Simulation summary

Formula & Space group & Case & Theory & Theoretical band gap [eV] & lab value \\
\hline
intermetallic Nb4VRu(101) surface & P4/mmm & 9.0 Å film & r2SCAN meta-GGA & 0.00 & - \\
WNi2 & P6/mmm & (10-10) surface, 7.0 Å film & HSE06 hybrid DFT & 0.00 & - \\
MgHfAs (magnesium hafnium arsenide) & Fmmm & - & HSE06 hybrid DFT & 0.00 & - \\
Ga5As3Sb2(100) surface & I-4m2 & 8.3 Å film & r2SCAN meta-GGA & 0.82 & GaAs0.6Sb0.4 (alloy, F-43m): band gap = 0.95 eV (298 K, E0 transition; flash-evaporated films and bulk samples, optical measurement) \\
intermetallic La3Tl4Sn2 & C2/m & - & DFT (PBEsol) & 0.00 & - \\
RuIr8 & I4/mmm & (110) surface, 5.7 Å film & HISS & 0.00 & - \\
Au2Al & Pnma & - & SOGGA & 0.00 & Au2Al (phase not stated): band gap = 0 eV (metallic, no gap) \\
Sc3Rh2PdGa3 & P-62m & (10-10) surface, 6.2 Å film & DFT (PBEsol) & 0.00 & - \\
intermetallic BaPt2Al2 & I4/mmm & - & DFT (PBEsol) & 0.00 & - \\
Ti2InN & R3m & (11-20) surface, 6.1 Å film & HSE06 hybrid DFT & 0.00 & bulk Ti2InN (Cr2AlC type, P63/mmc): band gap = 0 eV (a metal, no gap) \\
LaGa3Al & I4mm & - & HSEsol & 0.00 & - \\
intermetallic Sr2PdAg & - & slab model of the (110) surface, about 13 Å thick, with Li for the outermost Ag & DFT (PBEsol) & 0.00 & - \\
FrKCl2 & R-3m & (11-20) surface, 7.0 Å film & HSE06 hybrid DFT & 4.87 & - \\
intermetallic Sc8AgGa2(110) surface & C2/m & 4.4 Å film & HSE12 & 0.00 & - \\
intermetallic ZrTaCo4 & F-43m & - & r2SCAN meta-GGA & 0.00 & - \\
CdHgS2 & I-42d & (110) surface, 6.2 Å film & TASK & 2.25 & - \\
KInO2 (potassium indium oxide) & P6_3/mmc & (11-20) face, 5.0 Å film & HSE06 hybrid DFT & 3.12 & - \\
B-V2O5 & C2/c & - & LAK & 1.65 & V2O5 (Pmmn): band gap = 2.1 eV \\
SrO3 (strontium oxide) & Aea2 & (100) face, 11.7 Å film & HSE12 & 4.80 & - \\
V4Pd5 & - & (001) film, about 7 Å thick, with Ag for the outermost Pd & HSE06 hybrid DFT & 0.00 & - \\
SrScAs & P4/nmm & - & r2SCAN+SOC & 0.00 & - \\
Sb2SSeI2 & Pm & sheet, 3 layers & HISS+SOC & 1.29 & - \\
Hg2Zn2SeTe3(11-20) surface & P3m1 & 4.4 Å film & EV93 & 2.03 & - \\
In3Al2N3P2(010) surface & Cm & 7.2 Å film & optB88-vdW & 0.89 & - \\